At the r²SCAN level, Ag1 La1 Ni1 Sn2 in P4/nmm, No. 129 shows an average Bader volume per La atom of 23.3 Å3, an average Bader volume per Ni atom of 16.9 Å3, an average Bader volume per Ag atom of 22.0 Å3 and an average Bader volume per Sn atom of 24.2 Å3.